Computed values

Calculations on TlAsP2Te6 (#4) with HSE yield a calculated direct gap Eg,dir of 0.942 eV.
With r²SCAN+D3(BJ), we obtain for ordered W0.5Mo0.5AsBr (#156) (+2% biaxial strain in the (0001) plane) a volume per atom of 21.1 Å³ per atom.
With BEEF-vdW, we obtain for NiPt2La (#123) a ΔHf of -0.66 eV atom⁻¹.
With PET-OMat-S (machine-learned potential), we obtain for RuTaSc (#47) an incompressibility of 153 GPa.
Calculations on Nb2ZrSiC4 (#156) with HSE (remark: doubtful: it includes the strain energy of another functional's geometry) yield a ΔHf of -0.05 eV atom⁻¹.
Calculations on Be3MgSe4 (#215) (+1.5% biaxial strain in the (001) plane) with rSCAN yield a volume per atom of 19.6 Å³ per atom.
With HSE, we obtain for ordered AlP0.4As0.6 (#119) (at 2 GPa) a calculated bandgap energy of 2.10 eV.
With PET-OMAD-S (machine-learned potential), we obtain for MgAg2SnSe4 (I-42m) a G_VRH of 14.09 GPa, an isotropic Young's modulus in the Voigt–Reuss–Hill (VRH) scheme of 38.61 GPa, an elastic modulus C11 of 59.14 GPa, an elastic modulus C12 of 44.96 GPa, an elastic modulus C13 of 43.90 GPa and an elastic modulus C33 of 63.98 GPa.
With HSE, we obtain for ordered ZnSn0.5Si0.5Sb2 (#82) a calculated direct gap Eg,dir of 0.869 eV.
With vdW-DF-cx, we obtain for ordered Ge0.5Si0.5O2 (#43) (-1.5% uniaxial strain along [001]) an electron effective mass of 0.57 mₑ.
With HSE, we obtain for LiGeP (#160) (remark: doubtful: it includes the strain energy of another functional's geometry) a ΔHf of -0.35 eV atom⁻¹.
Calculations on Cu3Ti2 (#129) (+2.4% biaxial strain in the (001) plane) with HLE17 yield a net magnetization of 0.17 Bohr magnetons per atom.
Calculations on C17H22B10 (#2) (at 0.5 GPa) with r²SCAN+D3(BJ) (remark: doubtful) yield an electron effective mass of 4.59 mₑ.
With rMGGAC, we obtain for ordered In0.5Al0.5Te (#8) a calculated bandgap energy of 0.92 eV.
Calculations on Cs2LiAlH6 (Fm-3m) (on the lattice of Rb2LiAlH6) with HSE yield an E_onset (α = 10 μm⁻¹) of 5.523 eV, a reflectance at 589 nm of 10.90 %, a refractive index n (λ = 589 nm) of 1.986, an optical extinction coefficient at a wavelength of 589 nm of 0.000, a refractive index n (λ = 193 nm) of 2.567 and an optical extinction coefficient at a wavelength of 193 nm of 0.940.
With rVV10, we obtain for Al2ScCu3Se6 (#5) an incompressibility of 29 GPa.
With GGA-PBEsol, we obtain for YInO2 (#47) a calculated bandgap energy of 0.00 eV.
With r²SCAN, we obtain for AlCo2Ti (#123) (remark: doubtful) a mass density of 6.507 g/cm3, an average nearest-neighbour interatomic distance of 2.511 Å, a cell parameter a of 5.832 Å, a cell length c of 5.783 Å and an average nearest-neighbor distance at the 8-coordinate Ti site of 2.517 Å.
With MACE-MPA-0 (machine-learned potential), we obtain for HgCd2Mg3Se6 (#156) (at 4 GPa) a volume per atom of 26.6 Å³ per atom.
Calculations on BiMnKCl6 (#149) (spins ferromagnetic) with LAK yield a net magnetization of 0.56 Bohr magnetons per atom.
With GGA-PBEsol, we obtain for Fe2Pt3Ni2 (C2/m) a ΔHf of -0.11 eV atom⁻¹.
Calculations on Ti4Nb4Mo4CoCu3 (P-43m) with GGA-PBEsol yield a net magnetization of 0.07 Bohr magnetons per atom.
Calculations on ordered Si0.5Ge0.25Sn0.25 (#10) (+0.5% biaxial strain in the (010) plane) with PET-OMat-S (machine-learned potential) yield a volume per atom of 24.9 Å³ per atom.
Calculations on ordered Zr0.5Ti0.5NiAuAl (#156) with GGA-PBEsol yield an electronic DOS in a window of about ±0.2 eV centered on the Fermi energy of 0.521 states/eV per atom.